| compound | space group | functional | formation energy from the elements [eV atom⁻¹] |
|---|---|---|---|
| ZnSn₂Sb | I-42d | r2SCAN+rVV10 | 0.13 |